compound	system	method	remark	square root of the second central moment of the full EPR spectrum due to In, Ga and H hyperfine interactions [mT]	rms width of the whole ESR spectrum from In, Ga and H hyperfine coupling with the dominant nucleus omitted [mT]	spin-density participation ratio normalised to a cell of about 170 atoms
a-InGaZnO4	O vacancy (charge +1; the missing O was bonded to 2 Ga and 1 Zn; nearest metals Ga at 2.3 Å, Zn at 2.7 Å, Ga at 3.2 Å, Ga at 3.3 Å and Zn at 3.5 Å)	r²SCAN	not checked against measurements; a learned potential made the glass; this form is never the stable one in HSE06	51.9	4.2	0.048